reactant complex of the gas-phase oxidative addition Ir(EtCp) + Cl2 → Ir(EtCp)Cl2, triplet | ωB97X-D3(BJ) | length of the Cl-Cl bond cleaved in the reaction 1.99 Å | Mayer bond order of the Cl-Cl bond cleaved in the reaction 1.07 | r(Ir–Cl) for the shorter of the bonds formed in the reaction 4.96 Å | bond order from Mayer analysis of the shorter Ir–Cl bond formed on going from reactants to products 0.00 | r(Ir–Cl) for the longer of the bonds formed in the reaction 6.88 Å | MBO of the longer Ir–Cl bond formed by the reaction 0.00